Computed values

Within r2SCAN+rVV10, the reaction Mg-O + H2 → Mg-H + H-O of one molecule with one Mg-O bond in amorphous MgSiO₃ network (at one 1.99 Å bond picked as typical, with the attacked Mg bonded to 5 O, and the leaving O to 1 Si and 2 Mg at angles of 121° and 145° to the bond, with the molecule beside it, before it reacts) (remark: a learned potential made the glass) is found to have a Bader charge of the attacked Mg of 1.71 e, a Bader charge of the leaving O of -1.63 e, a Bader charge of the molecule's attacking H of -0.04 e and a Bader charge of the transferred H of 0.02 e.
Within r2SCAN+rVV10, the reaction Mg-O + HF → Mg-F + H-O of one molecule with one Mg-O bond in amorphous CaMgSi₂O₆ network (at one 1.91 Å bond picked for a low product, with the attacked Mg bonded to 5 O, and the leaving O to 1 Si, 1 Mg and 1 Ca at angles of 98° and 123° to the bond, in the product) (remark: a learned potential made the glass; other bonds change too; the molecule falls apart with no barrier; the attacked bond doesn't fully break) is found to have a Bader charge of the attacked Mg of 1.70 e, a Bader charge of the leaving O of -1.52 e, a Bader charge of the molecule's F of -0.86 e and a Bader charge of the transferred H of 0.68 e.